Simulation summary

clean (110) surface of molybdenum, MoF6 adsorbed on a full inhibitor layer of 3-hexyne (bound by hexyne → C6H9* + ½ H2; 3.3 per nm²), less one molecule per cell,, 1.54 nm² cell / r²SCAN+rVV10 / d_min(F_molecule–Mo_surface): 2.06 angstrom / Δz of the precursor's Mo from the undisturbed layer's top heavy atom, positive above it: -0.4 angstrom / total Bader charge of the adsorbed molecule: -1.68 e